{"formula": "monoclinic CaTiPd4P4", "sg": "C2/m", "xc": "r²SCAN", "calculated bandgap energy [eV]": 0.00}
{"formula": "cubic double perovskite Sr2CdWO6", "sg": "Fm-3m", "xc": "GGA-PBEsol", "total-energy difference E − E_I4/m [meV/atom]": 60.18}
{"formula": "hexagonal dinickel germanide (Ni2Ge)", "sg": "P63/mmc", "case": "at 6 GPa", "xc": "LDA (VWN)", "DOS within ~0.2 eV of EF [states/eV per atom]": 0.591}
{"formula": "SbScSeTe2", "case": "two-dimensional crystal", "xc": "LDA", "remark": "doubtful", "electron affinity [eV]": 3.64}
{"formula": "monoclinic SnSi2O6", "sg": "C2", "case": "-1.6% (001) biaxial strain", "xc": "rigid-ion Morse (force field)", "volume per atom [Å³/atom]": 14.4}
{"formula": "cubic Zn4Te3Se", "sg": "P-43m", "xc": "LDA", "remark": "without LO-TO splitting", "maximum zone-center phonon frequency (no LO-TO splitting) [cm^-1]": 199}
{"formula": "monoclinic GeSi13", "sg": "Cm", "case": "-1.5% (001) biaxial strain", "xc": "MACE-MPA-0 (machine-learned potential)", "volume per atom [Å³/atom]": 20.3}
{"formula": "trigonal CdMgSSe", "sg": "P3m1", "xc": "HSE06@PBE", "calculated bandgap energy [eV]": 2.33}